Calculated properties

Q: What does DFT-r2SCAN give for an added Ag atom in a-W₂N (relaxed from the largest voids, mean over sites) (remark: a learned potential made the glass)?
A: The Bader charge of Ag at the transition state of the easiest hop is 0.00 e, the Bader volume of Ag at the transition state of the easiest hop is 16.4 Å^3, the magnetic moment on Ag at the transition state for the lowest-energy-barrier hop is 0.0 μ_B and the closest-atom distance from Ag at the transition state of the lowest-barrier diffusion hop is 2.20 angstrom.